First-principles data

DFT (PBEsol) predicts that Ti5Mo in Amm2 has a formation energy per atom of 0.01 eV per atom.